## clean GaN(10-10), C atom (in C2H5Al; bonded to 3 H and C) of reacted AlEt3 (split into C2H5Al (on Ga and N) and 2 × C2H5 (on Ga)), coverage 1.01 per nm²
r2SCAN ΔSCF on r2SCAN+rVV10 geometries results
remark: not checked against measurements; other products may be lower
C 1s chemical shift ΔE_b against C with 3 H and one C as neighbours in a free triethylaluminium (TEAl) molecule: -0.20 eV
initial-state term of the C 1s core-level shift versus C with 3 H and C neighbours in AlEt3 vapour: 1.29 eV
final-state relaxation contribution to the C 1s core-level binding-energy shift vs. gaseous AlEt3 (C bonded to 3 H and C): -1.49 eV